Computed values

Crystal, Symmetry, Theory, Formation energy [eV atom⁻¹]
SrLaZnSbO6, Pc, r2SCAN, -2.6
Tl3InTiGeO10, P21/m, HSE06, -1.4